Calculated properties

PBEsol (partly with r²SCAN force constants) + T-matrix and Boltzmann transport gives Ta incorporated on the Ga sublattice (TaGa) in GaAs (1×10^20 uncharged defects per cm³, each with 2 unpaired electrons) (remark: the same calculation in r2SCAN missed its lab check; leaves out scattering by the defect's spin or reorientation; from a small supercell, whose images affect the defect strongly) a κ_lat at room temperature with the defects modeled as pure mass disorder of 23.2 W m⁻¹ K⁻¹ and a lattice thermal conductivity κL at room temperature including only the force-constant perturbation of the defect of 26.2 W m⁻¹ K⁻¹.
scalar-relativistic r²SCAN predicts that an isolated Cs⁰–Au⁰ atom pair (lowest-energy state found, classical scattering from the repulsive branch, Cs incident on Au at rest, as a function of laboratory energy) (remark: not checked against measurements) has a Sn at 167 eV of 474 eV Å², a Sn at 502 eV of 947 eV Å², a Sn at 1675 eV of 1860 eV Å² and a Sn at 5024 eV of 3120 eV Å².
HSE06 on r²SCAN geometries predicts that an O atom (bonded to 2 In and 1 Ga; 2.68 Å from the defect) at an O vacancy holding two H (charge +2; as one H on metal and a hydroxyl; the missing O was bonded to 3 In and 1 Ga; nearest metals In at 2.2 Å, In at 2.2 Å, In at 2.3 Å, Ga at 2.4 Å and In at 3.1 Å) in amorphous In-Ga-Zn oxide (In:Ga:Zn = 4:1:1) (remark: such values missed their lab check; a learned potential made the glass) has a C_Q (e²qQ/h) of ¹⁷O of 5.50 MHz.
scalar-relativistic CCSD(T) predicts that an isolated Nb⁰–Ba⁰ atom pair (lowest electronic state found, head-on collision, vs. center-of-mass energy) (remark: not checked against measurements) has a distance of closest approach r0 at E = 3000 eV of 0.511 Å.
r²SCAN-D4//ωB97X-D3(BJ) gives the TiF4···SiH3N(CH3)2 reactant complex on the gas-phase ligand-exchange pathway to Ti(N(CH3)2)F3 + SiH3F (multiplicity = 1) (remark: not checked against measurements) an enthalpy change from the free reactants at 298 K of -66.7 kJ mol⁻¹.
RPBE at r²SCAN's lattice gives the Sb–N complex (Sb_Si–N_i) in Si (charge 0, Cs symmetry, local vibrational mode: the 2nd highest of 3) a vibrational wavenumber in the harmonic approximation using a cell with 64 sites and a single k point of 656 1/cm.
HSE06-D3(BJ)//r²SCAN+rVV10 predicts that the reaction CF3COOH → C2O2F3* + H* on a-Si3N4 with 4.3 NH2/nm² and 4.3 NH/nm² (lateral cell area: 1.16 nm²) (remark: not checked against measurements; its edge-sharing tetrahedra may be unusually reactive; one patch of a glass that a learned potential made; the slab has a lower form) has an E(adsorbed products) − E(separated reactants) of -1.38 eV.
optB88-vdW//rev-vdW-DF2 gives the reaction WOCl4* + SiI3* → WOCl3* + SiClI3* on Si-terminated tetragonal WSi2(112) (remark: the same calculation in rev-vdW-DF2 missed its lab check; close to its periodic image, so may depend on the cell's size; the barrier may be far too high, as the path may not begin at the reactant's lowest pose; only an estimate, as no saddle converged; further bonds break past the saddle) an E_act vs. separately adsorbed reactants of 0.97 eV.
PBE0-D3(BJ)//ωB97X-D3(BJ) predicts that gaseous YCl2(OEt) (name: dichloro(ethoxo)yttrium) (remark: not checked against measurements) has a vertical ionization potential of 9.98 eV, a first adiabatic ionization energy of 9.33 eV, a vertical electron affinity of 0.98 eV, an adiabatic electron affinity EA_ad of 1.13 eV and an anion vertical detachment energy of 1.32 eV.
binary-encounter-Bethe (BEB) theory on Hartree-Fock orbitals with an ωB97M-V threshold predicts that gaseous BCl2(NMe2) (name: dichloro(dimethylamino)borane) (remark: not checked against measurements) has a Maxwellian EII rate coefficient at kT_e = 2 eV of 2.6e-16 m³/s, a Maxwellian EII rate coefficient at kT_e = 3 eV of 2.3e-15 m³/s, a Maxwellian EII rate coefficient at kT_e = 5 eV of 1.7e-14 m³/s and a Maxwellian EII rate coefficient at kT_e = 10 eV of 9.6e-14 m³/s.
HSE06 on r²SCAN+rVV10 geometries gives ZrO2:B (Pca2₁, 6.25% cation-site substitution, 1.56% of O sites vacant for charge balance) (fully relaxed, one Zr30B2O63 SQS, uniform shift-across (SA) switching path through Pbcm, O passing through the cation planes) a computed band gap (at the transition state) of 5.20 eV.
r²SCAN+rVV10 gives the antipolar o-phase of HfO2 with space group P 2_1/b 2_1/c 2_1/a (Pbca) (in-plane lattice fixed to the polar phase's (111) plane at -1% biaxial strain, most stable orientation of this phase) an average effective coordination number of Hf of 6.9, a d_mean(Hf), bond length of 2.128 Å, an average effective coordination number of O of 3.5 and a d_mean(O), bond length of 2.126 Å.
LAK on r²SCAN geometries gives an O atom (bonded to 1 In, 1 Ga and 2 Zn; 2.53 Å from the defect) at interstitial H (charge -1; as H on metal; nearest metals Zn at 1.7 Å, In at 1.9 Å, Zn at 2.4 Å, In at 3.1 Å and Ga at 3.5 Å) in amorphous InGaZnO4 (remark: such values missed their lab check; a learned potential made the glass; usually not the lowest form at this charge) a C_Q (e²qQ/h) of ¹⁷O of 2.73 MHz.
r2SCAN predicts that the C–H complex (C_O–H_i) in β-Ga2O3 (most stable configuration of each charge state) (remark: not checked against measurements) has a V_rel (q = -1, EF = VBM) of 8.6 Å3, a relaxation volume at charge -1, Fermi level at the bottom of the conduction band of 1.4 Å3, a strain derivative of the defect formation energy, dE_f/dε, for biaxial tension in the (001) plane, q = -1, EF at the VBM of -122 meV/% and a ∂E_form/∂ε for [100] uniaxial loading with free lateral relaxation, tensile strain positive, charge -1, Fermi energy at the VBM of -43 meV/%.
B2GP-PLYP-D3(BJ)//ωB97X-D3(BJ) predicts that the gas-phase ion-pair formation e⁻ + AlH2Ph → AlHPh⁺ + H⁻ + e⁻ (remark: not checked against measurements) has a 0 K thermochemical limit for the reaction of 9.44 eV.
r2SCAN predicts that a Zn atom (neighbours O at 1.86, 1.93 and 2.20 Å; nearest metal Ga at 2.62 Å; 1.65 Å from the defect) with the most spin in its sphere at an O vacancy (charge +1; the missing O was bonded to 1 Ga and 2 Zn; nearest metals Zn at 1.6 Å, Ga at 2.0 Å, Zn at 2.2 Å, Ga at 3.2 Å and In at 3.6 Å) in amorphous In-Ga-Zn oxide (In:Ga:Zn = 1:4:1) (remark: a learned potential made the glass; this form is never the stable one in HSE06) has a Ns↑ − Ns↓ in the atom's PAW sphere of 0.075 electrons, an atomic p spin population (PAW sphere) of 0.072 electrons and an on-site d spin population (PAW sphere) of 0.006 electrons.
a collision-limit estimate on CCSD(T)//PBE0-D3(BJ) gives the gas-phase reaction YCl → Y + Cl (remark: not checked against measurements; the program warned about an electronic state) a log10 of the upper limit to the high-pressure-limit rate constant (s⁻¹) at 200 °C of -41.2, a log10 of the upper limit to the high-pressure-limit rate constant (s⁻¹) at 300 °C of -31.4 and a log10 of the upper limit to the high-pressure-limit rate constant (s⁻¹) at 400 °C of -24.5.
HSE06 on r²SCAN geometries predicts that an O atom (bonded to 1 In and 2 Zn; to 2 In and 1 Zn without the defect; 2.83 Å from the defect) at an O vacancy holding two H (charge 0; as two H on metals; the missing O was bonded to 1 In, 1 Ga and 2 Zn; nearest metals Zn at 2.0 Å, Zn at 2.0 Å, Ga at 2.5 Å, In at 2.8 Å and Zn at 3.1 Å) in a-InGaZnO (In:Ga:Zn = 2:1:2) (remark: such values missed their lab check; a learned potential made the glass; includes a lasting rearrangement of the glass) has a C_Q (e²qQ/h) of ¹⁷O of 3.77 MHz.
binary-encounter-Bethe (BEB) theory on Hartree-Fock orbitals with an ωB97M-V threshold predicts that gaseous W(OMe) (name: methoxotungsten) (remark: not checked against measurements; Hartree-Fock's electronic state may differ from DFT's; a ground state's spin is unsure) has an electron-impact total ionization cross section (TICS) at 8 eV of 0.200 Å², an electron-impact total ionization cross section (TICS) at 10 eV of 0.859 Å², an electron-impact total ionization cross section (TICS) at 12 eV of 1.73 Å², an electron-impact total ionization cross section (TICS) at 15 eV of 3.05 Å², an electron-impact total ionization cross section (TICS) at 20 eV of 5.03 Å² and an electron-impact total ionization cross section (TICS) at 30 eV of 7.66 Å².
r2SCAN gives an O atom (bonded to 4 In; 2.64 Å from the defect) at interstitial H (charge -1; as H on metal; nearest metals In at 1.9 Å, In at 1.9 Å, In at 2.8 Å, In at 3.0 Å and In at 3.3 Å) in amorphous In-Ga-O with In:Ga = 2:1 (remark: not checked against measurements; a learned potential made the glass; usually not the lowest form at this charge; includes a lasting rearrangement of the glass; without the cell's charged background, about 0.2 eV higher per unit of positive charge; with the core hole its sign may differ) an initial-state O 1s core-level binding energy shift relative to the O average in the defect-free film of 0.30 eV and a change in the atom's initial-state O 1s binding energy on introducing the defect of -0.01 eV.
LAK + Boltzmann transport with a constant relaxation time gives NiAs-type NiBi [P63/mmc] (r2SCAN structure) (remark: the same calculation in r2SCAN missed its lab check on Hall coefficients for a constant mean free path) an ordinary low-field Hall coefficient RH for B ∥ a at 295 K (negative for electrons) of -0.492 ×10⁻¹⁰ m³/C, a normal Hall coefficient at 295 K in a weak magnetic field parallel to c (negative for n-type conduction) of -1.59 ×10⁻¹⁰ m³/C and a low-field ordinary Hall constant at 295 K, averaged over field directions (positive if hole-like) of -0.857 ×10⁻¹⁰ m³/C.
transition-state theory on r²SCAN+rVV10 predicts that ZrCl4 adsorbed on a full inhibitor layer of (dimethylamino)trimethylsilane (bound by SiMe3(NMe2) + H* → SiC3H9* + C2H7N; 2.8 per nm²) on amorphous SiO2 surface with an OH density of 4.1 nm⁻² (lateral cell area: 1.45 nm²) (remark: not checked against measurements; one patch of a glass that a learned potential made; the slab has a lower form; with estimated vibrations) has an Arrhenius Ea for molecular desorption at 250 °C of 0.45 eV, a log10 of the prefactor of molecular desorption in s⁻¹ at 250 °C of 16.4, a log10 of the first-order rate constant for molecular desorption in s⁻¹ at 150 °C of 11.0, a log10 of the first-order rate constant for molecular desorption in s⁻¹ at 250 °C of 12.0 and a log10 of the first-order rate constant for molecular desorption in s⁻¹ at 350 °C of 12.7.
r2SCAN predicts that O-site N in amorphous In-Zn mixed oxide ([In]:[Zn] = 1:1) (averaged over sites) (remark: a learned potential made the glass; not checked against measurements, and a related check on crystals missed) has an E(+1/-1) - E_VBM of 0.56 eV.
PBEsol gives Ta at the Ru(0001)/TiN(111) coincidence interface with N-terminated TiN (one impurity atom per 1.01 nm², near-coincidence match of 16:13 surface cells, in-plane rotation 13.9°, misfit accommodated by straining TiN 0.3% and 0.3%) (remark: the same calculation in r2SCAN missed its lab check; an idealized interface, with no sites tried inside the TiN) a change in ideal work of separation per segregant atom, Rice-Wang thermodynamic model, segregant on the Ru fracture surface (negative if embrittling) of 1.54 eV.